At the DFT-r2SCAN level, a Zn atom (bonded to 4 O; to 5 O without the defect; 2.12 Å from the defect) at interstitial H (charge -1; as a hydroxyl; nearest metals Zn at 2.1 Å, In at 2.4 Å, Zn at 2.5 Å, Zn at 2.6 Å and Zn at 2.9 Å) in amorphous InGaZnO_x (In/Ga/Zn molar ratio 5/1/6) (remark: such values missed their lab check; a learned potential made the glass; the structure isn't a minimum in HSE06; it may ionize in a larger cell; metals trap two of the electrons, and in HSE06 such forms are almost never as stable as charge +1; includes a lasting rearrangement of the glass) shows a quadrupole coupling C_Q of ⁶⁷Zn of -26.4 MHz and a field-gradient asymmetry η of 0.72.

According to RPBE//r2SCAN+rVV10, the etch step (*O)2SiF2 + CHF3(g) → (*O)SiF3 + *OCHF2 (CHF3 breaking the Si-O back bond; once the site has reacted with 1 HF) on OH-terminated amorphous SiO2 (4.1 OH nm⁻²) (at the Si that starts bonded to F at 1.57, F at 1.58, O at 1.60 and O at 1.61 Å, whose 1.61 Å bond breaks, 1.45 nm² cell) (remark: not checked against measurements; one patch of a glass that a learned potential made; one site of one small amorphous model; the surface is metastable, as it has a lower form) has an adsorption energy before reaction (negative if bound) of 0.13 eV, a reaction energy (from the separated reactants to the product) of 0.10 eV and a reaction energy (from the separated reactants to the product, at the best site found) of 0.07 eV.

According to harmonic transition-state theory on optB88-vdW//rev-vdW-DF2, the dissociation of adsorbed SiH3Cl into adsorbed SiH2Cl and H on Mo(110) (remark: the same calculation in rev-vdW-DF2 missed its lab check on barriers; it probably has a faster way to split; no saddle, as the path falls straight to the products) has a log10 of the forward rate constant in s⁻¹ (200 °C) of 12.7, a log10 of the forward rate constant in s⁻¹ (300 °C) of 12.8, a log10 of the forward rate constant in s⁻¹ (400 °C) of 12.8, a log10 of the backward rate constant in s⁻¹ (300 °C, per site at unit coverages) of 8.6 and a log10 of the reaction probability per collision from the gas (300 °C) of 0.0.

At the ωB97M-V/SMD//B3LYP-D4 level, the second intermediate along the pathway by which H2SO4 breaks the Ga–As bond of Ga(OH)2(H2O)-AsH2 (a cluster representing GaAs) in water (3 further explicit waters, etchant at 1 mol/L, its parts already together, a path on which the metal first binds the new group; at this point: with the bond whole and a new group other than water on the metal) shows a Ga-As Wiberg bond order (bond to the leaving group) of 0.58, an intrinsic atomic orbital charge on the central Ga of 1.15 e and an intrinsic atomic orbital charge on the leaving As of 0.36 e.

According to harmonic transition-state theory on RPBE//rev-vdW-DF2, the reaction Rh(cyclo[CH2CH2CHCHCH2CHCHCH])(acac)* → Rh(acac)* + cyclo[CH2CH2CHCHCH2CHCHCH]* on Rh(111) (acac: acetylacetonate) (remark: the path may rise further; only an estimate, as no saddle converged) has a log10 of the forward rate constant in s⁻¹ (200 °C) of -0.1, a log10 of the forward rate constant in s⁻¹ (300 °C) of 2.5, a log10 of the forward rate constant in s⁻¹ (400 °C) of 4.4 and a log10 of the backward rate constant in s⁻¹ (300 °C, per site at unit coverages) of 1.6.

At the transition-state theory on r2SCAN+rVV10 level, the reaction N-H* + Ru(EtCp)2 → N-Ru(EtCp)* + EtCpH (Ru(EtCp)2 = bis(ethylcyclopentadienyl)ruthenium) at a full inhibitor layer of 2,2,6,6-tetramethyl-3,5-heptanedione (enol) (bound by Hthd + NH2* → C11H19O2* + NH3; 1.7 per nm²) on amorphous Si3N4 with surface densities of 4.3 NH2 and 4.3 NH per nm² (1.16 nm² cell, gas at 10 Pa) (remark: not checked against measurements; from a constrained structure, not a true saddle; its edge-sharing tetrahedra may be unusually reactive; one patch of a glass that a learned potential made; the slab has a lower form; with estimated vibrations) shows a Arrhenius activation energy of the reaction from the adsorbed state (250 °C) of 8.18 eV, a log10 of the prefactor of the reaction from the adsorbed state in s⁻¹ (250 °C) of 12.9, a log10 of the rate constant of the reaction from the adsorbed state in s⁻¹ (250 °C) of -65.9 and a log10 of the reaction probability per collision (250 °C) of -77.7.

At the HSE06 on r2SCAN geometries level, an O atom (bonded to 4 In; 3.72 Å from the defect) at interstitial H (charge -1; as a hydroxyl; nearest metals Ga at 2.4 Å, Zn at 2.5 Å, Ga at 2.8 Å, Ga at 2.9 Å and In at 3.0 Å) in amorphous InGaZnO_x (In/Ga/Zn molar ratio 4/2/3) (remark: such values missed their lab check; a learned potential made the glass; it may ionize in a larger cell; metals trap two of the electrons, and in HSE06 such forms are almost never as stable as charge +1; includes a lasting rearrangement of the glass; the sign means little, as η is near 1) shows a quadrupole coupling C_Q of ¹⁷O of 1.89 MHz.

According to DFT-r2SCAN, CsCl-type RuAl(110) with one adsorbed Al atom per cell (101 Å² surface cell) has a mean Al-Al bond length between added atoms and the substrate of 2.83 Å and a mean Ru-Al bond length between added atoms and the substrate of 2.39 Å.